Computed values

* Cs2SnCl4I2 [I4/mmm]: HSE theoretical Eg (direct) 2.603 eV
* trigonal Ga5AlB2N8 [P3m1, #156], under an applied pressure of 6 GPa: CAM-B3LYP theoretical Eg (direct) 7.389 eV
* monoclinic BiAlB2O6 [C2, #5]: WC theoretical Eg (direct) 4.431 eV
* wolframite InTaO4 [P2/c], +1% biaxial strain in the (001) plane, other dimensions held: HSE theoretical Eg (direct) 5.391 eV, strain energy 2.734 meV per atom, average in-plane stress (tensile positive) 4.071 GPa
* scheelite-type SrZnF4, under biaxial strain of +1.5% in the (100) plane: HSE theoretical Eg (direct) 7.531 eV, median optical excitation energy 16.16 eV
* rhombohedral MgHg3S2Se2 [R3m, #160], under biaxial strain of +1% in the (0001) plane: HSE theoretical Eg (direct) 0.488 eV
* monoclinic C2H8MgN2O4S2 [P2_1/c, #14]: LDA theoretical Eg (direct) 4.464 eV
* rhombohedral SnBi2ZrO6 [R3, #146], +1.5% [0001]/[1-100] shear strain: r2SCAN50 theoretical Eg (direct) 5.480 eV
* GeAsSe [Pnna], +1.5% biaxial strain in the (001) plane: HSE06+D3(BJ) theoretical Eg (direct) 2.267 eV
* orthorhombic La3TiO4Cl5 [Pnma, #62], -3% biaxial strain in (100), no Poisson relaxation: r²SCAN theoretical Eg (direct) 4.053 eV
* In2TeO6 [Cmce]: revM11 theoretical Eg (direct) 6.526 eV
* InSbSe2 [C2/m]: WC theoretical Eg (direct) 0.359 eV
* monoclinic Hf2TiSiO8 [P2/m, #10]: SCAN0 theoretical Eg (direct) 4.903 eV
* monoclinic Pb3Hg3SeTe5 [Cm, #8]: N12 theoretical Eg (direct) 0.664 eV
* BaSrZrS4 [P21/m], on the lattice of BaSrTiS4: HSE theoretical Eg (direct) 3.233 eV
* CdBe4SSe4 [R3m]: DD-r2SCANH theoretical Eg (direct) 2.767 eV
* monoclinic La7YO12 [Pm, #6], under an applied pressure of 12 GPa: PBE0-1/3 theoretical Eg (direct) 5.402 eV, median optical excitation energy 11.85 eV
* PbAl2ZrO6 [Amm2]: TASK theoretical Eg (direct) 4.686 eV
* tetragonal BaCaAg2Te2F2 [P4mm, #99]: evGW0@r2SCAN theoretical Eg (direct) 2.537 eV
* monoclinic Ga2Al4P3As3 [Pm, #6], under biaxial strain of -0.5% in the (001) plane: HSE06@PBE theoretical Eg (direct) 2.027 eV
* rhombohedral CdSc4P4Se [R3m, #160]: HSE theoretical Eg (direct) 2.247 eV
* cubic KLaZrTiO6 [F-43m, #216]: r2SCANh theoretical Eg (direct) 3.610 eV
* monoclinic C20H12As4S4 [C2/c, #15]: PBEsol+D3(BJ) theoretical Eg (direct) 1.098 eV
* CsVBr6 [F-43m]: rSCAN theoretical Eg (direct) 0.546 eV